{"formula": "W₂O₃Te₃", "sg": "#35", "case": "4 GPa", "xc": "LAK", "remark": "doubtful", "DOS within ~0.2 eV of EF [states/eV per atom]": 0.103}
{"formula": "Ti3Cr2N5", "sg": "C2/m", "xc": "DFT (PBE)", "magnetic moment per atom [μB/atom]": 0.41}
{"formula": "MoFeGa", "sg": "#107", "case": "+3.6% strain along [001], no Poisson relaxation", "xc": "AM05", "remark": "doubtful", "DOS within ~0.2 eV of EF [states/eV per atom]": 0.764, "mean Fermi velocity ⟨vF⟩ [10⁵ m/s]": 2.893, "energy difference ΔE with respect to the unstrained lattice [meV per atom]": 12.70, "applied uniaxial stress (σ > 0 for tension) [GPa]": 8.950}
{"formula": "Hf8O13", "sg": "R-3", "xc": "HSEsol", "computed smallest direct gap [eV]": 1.408}